{"compound": "Fm-3m YP(100) on an Ia-3 In2O3(110) substrate", "method": "r2SCAN+rVV10", "remark": "this method failed a lab check: work of separation", "work of separation [J m⁻²]": 1.38}